Calculated properties

A Zn atom (with a share of the trapped electrons; neighbours O at 1.93, 1.99 and 2.12 Å; nearest metal In at 2.69 Å; 2.92 Å from the defect) at interstitial H (charge -1; as a hydroxyl; nearest metals Ga at 2.5 Å, In at 2.6 Å, Zn at 2.8 Å, Zn at 2.9 Å and In at 3.1 Å) in non-crystalline InGaZnO4 was studied in r2SCAN meta-GGA (remark: a learned potential made the glass; it may ionize in a larger cell; metals trap two of the electrons, and in HSE06 such forms are almost never as stable as charge +1), where its s-electron gain inside the atomic sphere vs. the same atom with no defect equals 0.07.
Within r2SCAN meta-GGA, an In atom (with a share of the trapped electrons; neighbours O at 2.16, 2.17, 2.26 and 2.28 Å; nearest metal In at 2.93 Å; 3.53 Å from the defect) at interstitial H (charge -1; as a hydroxyl; nearest metals In at 2.6 Å, In at 2.7 Å, In at 3.0 Å, In at 3.2 Å and In at 3.2 Å) in amorphous In2O3 (remark: a learned potential made the glass; it may ionize in a larger cell; metals trap two of the electrons, and in HSE06 such forms are almost never as stable as charge +1; includes a lasting rearrangement of the glass) is found to have a s-electron gain inside the atomic sphere vs. the same atom with no defect of 0.10.
Within r2SCAN meta-GGA, an In atom (with a share of the trapped electrons; neighbours O at 2.07, 2.09 and 2.20 Å; nearest metal In at 2.71 Å; 3.1 Å from the defect) at an O vacancy holding one H (charge -1; as H on metal; the missing O was bonded to 3 In and 1 Ga; nearest metals In at 2.0 Å, Ga at 2.1 Å, In at 2.5 Å, In at 3.3 Å and In at 3.6 Å) in amorphous indium-gallium oxide (3:1 In:Ga) (remark: a learned potential made the glass; it may ionize in a larger cell; metals trap two of the electrons, and in HSE06 such forms are almost never as stable as charge +1; includes a lasting rearrangement of the glass) is found to have a s-electron gain inside the atomic sphere vs. the same atom with no defect of 0.23.
A Ga atom (with a share of the trapped electrons; neighbours O at 1.87, 1.90 and 1.93 Å; nearest metal Zn at 2.53 Å; 1.55 Å from the defect) at an O vacancy (charge 0; the missing O was bonded to 1 Ga and 2 Zn; nearest metals Ga at 1.5 Å, Zn at 1.6 Å, Zn at 1.7 Å, Zn at 3.2 Å and Ga at 3.3 Å) in amorphous oxide with a metal composition of In:Ga:Zn = 1:1:2 was studied in r2SCAN meta-GGA (remark: a learned potential made the glass), where its s-electron gain inside the atomic sphere vs. the same atom with no defect equals 0.06.
Within r2SCAN meta-GGA, an In atom (with a share of the trapped electrons; neighbours O at 2.15, 2.16, 2.30, 2.37 and 2.48 Å; nearest metal In at 2.82 Å; 2.36 Å from the defect) at interstitial H (charge -1; as a hydroxyl; nearest metals In at 2.4 Å, Zn at 2.5 Å, In at 2.5 Å, In at 2.8 Å and In at 2.9 Å) in amorphous oxide with a metal composition of In:Ga:Zn = 4:1:1 (remark: a learned potential made the glass; metals trap two of the electrons, and in HSE06 such forms are almost never as stable as charge +1; includes a lasting rearrangement of the glass) is found to have a s-electron gain inside the atomic sphere vs. the same atom with no defect of 0.07.
Within r2SCAN meta-GGA, a Ga atom (with a share of the trapped electrons; neighbours O at 1.90, 1.92 and 1.95 Å; nearest metal Ga at 2.40 Å; 1.79 Å from the defect) at an O vacancy holding one H (charge -1; as H on metal; the missing O was bonded to 3 Ga; nearest metals Ga at 1.6 Å, Ga at 1.8 Å, Ga at 2.1 Å, Ga at 3.4 Å and Ga at 3.6 Å) in amorphous In-Ga-Zn oxide (In:Ga:Zn = 1:3:2) (remark: a learned potential made the glass; metals trap two of the electrons, and in HSE06 such forms are almost never as stable as charge +1) is found to have a s-electron gain inside the atomic sphere vs. the same atom with no defect of 0.13.